First-principles data

| crystal | space group | method | remark | formation energy per atom [eV per atom] |
|---|---|---|---|---|
| PdCu2Sn2 | P-6m2 | AM05 | - | -0.16 |
| Cu2CdSiTe3Se | Cm | r²SCAN+rVV10 | doubtful: it includes the strain energy of another functional's geometry | -0.26 |
| PtAuZn | I4mm | PET-OMat-S (machine-learned potential) | - | -0.29 |
| Rb2AuCl | R-3m | DFT-r2SCAN | - | -1.23 |
| MgSc2In | Pmmm | DFT-r2SCAN | - | -0.33 |
| AgCuAlGaTe4 | I-4 | SCAN | - | -0.31 |
| ordered Hg0.75Zn0.25S | I-42m | DFT-r2SCAN | - | -0.41 |
| GaAl3N3Bi | P3m1 | r²SCAN+rVV10 | - | -1.02 |
| Hf2ZrRh | P4/mmm | DFT (LDA) | - | -0.49 |
| SrZn2Al2 | P4/mmm | DFT (LDA) | - | -0.29 |
| Mg2ZnIn | Cmmm | PET-OMat-S (machine-learned potential) | - | -0.05 |
| YPdAs | Pnma | DFT-HSE06 | doubtful: it includes the strain energy of another functional's geometry | -1.45 |
| Sn7C3 | Imm2 | DFT-r2SCAN | - | 0.66 |
| NaZn2AlTe4 | I-42m | DFT-r2SCAN | - | -0.65 |
| Ag3Cu | Pmm2 | DFT (LDA) | - | 0.09 |
| MgSn5Te6 | C2/m | DFT-PBEsol | - | -0.37 |